Calculations on SrMnSb [P4/nmm, tetragonal] (at a pressure of 4.5 GPa) with r²SCAN yield a total magnetic moment per atom of 1.3 μ_B/atom.